Simulation summary

| compound | space group | method | result |
|---|---|---|---|
| TlIrS2 | P63/mmc | HSE | computed smallest direct band-gap energy Eg,dir 1.47 eV |
| lithium calcium molybdenum nitride (Li₂CaMo₂N₄) | R-3m | r²SCAN | magnetic moment 0.00 μ_B/atom |